First-principles data

According to r²SCAN with spin–orbit coupling + Boltzmann transport with a constant mean free path, Pb$_3$Ca in Pm$\bar{3}$m (r2SCAN-relaxed structure) (remark: the same calculation in r2SCAN missed its lab check; the lattice has imaginary phonons at 295 K in one or more functionals) has a 295 K Hall concentration (unsigned, from the mean Hall coefficient) of 0.465 ×10²² cm⁻³ and a carrier Hall mobility normalised to a mean free path of 1 nm at 295 K of 4.58 cm²/Vs.
At the rev-vdW-DF2 level, a single Mg dopant replacing a host atom 1.8 Å under the Rh(100) surface (remark: this method missed its lab check on pure metals) shows a substitution energy of Mg for Rh relative to bulk Mg and bulk Rh of -0.78 eV and a seg. energy (ref. like site at depth 3.7 Å, negative favors this site) of -0.15 eV.
According to CCSD(T)//ωB97X-D3(BJ), the gas-phase dissociative ionization e⁻ + Co(EtCp) → Co⁺ + EtCp + 2 e⁻ (remark: not checked against measurements; a large triples correction) has a thermochemical onset at 0 K of 10.76 eV.
According to r²SCAN-D4//ωB97X-D3(BJ), the ion-pair process e⁻ + SnF$_4$(AsH$_3$) → [SnF$_4$]⁻ + [AsH$_3$]⁺ + e⁻ (gas phase) (remark: not checked against measurements) has a thermochemical onset at 0 K of 7.65 eV.
According to r²SCAN on r²SCAN+rVV10 geometries, a Zr atom (bonded to 4 N, and to Ni of the surface) of intact adsorbed Zr(NMe2)4 on NiAl(110) (clean surface) (adsorbed at a surface density of 1.08 × 10¹⁴ per cm²) has a ground-state Bader charge of Zr of 2.24 e, a final-state partial charge on Zr from Bader analysis, including the charge of the core hole of 1.93 e and a number of electrons gained by the adsorbate on core-hole formation from Bader analysis, which overestimates the charge transfer of 1.01.
At the BEEF-vdW on rev-vdW-DF2 geometries level, an ordered monolayer of the thiol C12H26S (R-SH → RS* + H*, R = dodecyl, H* on a surface anion) on bare rutile SnO2(110) (surface density 2.33 molecules per nm², 1 in each cell) (remark: not checked against measurements; sensitive to the slab's thickness) shows a ΔE$_{rxn}$ per molecule (vs uncoated surface + gas, negative if favourable) of -2.32 eV.
According to HSE06 on r²SCAN geometries, an O atom (bonded to 3 In and 2 Zn at 2.07 to 2.57 Å) in amorphous InZnO_x (In/Zn = 1/3) (defect-free, melt-quenched sample 1) (remark: such values missed their lab check; a learned potential made the glass; the sign means little, as η is near 1) has a ¹⁷O quadrupole coupling constant (C_Q) of 2.01 MHz.
At the DFT-r2SCAN level, the tetragonal (P42/nmc) phase of ZrO$_2$ doped with Ni on 6.25% of cation sites, with 3.12% of the O sites vacant for charge compensation (0 GPa, Zr$_{30}$Ni$_2$O$_{62}$ quasirandom supercell, single configuration) (remark: the same calculation in r2SCAN+rVV10 missed its lab check) shows a total energy relative to the ferroelectric orthorhombic phase (Pca21) of -12.8 meV per formula unit.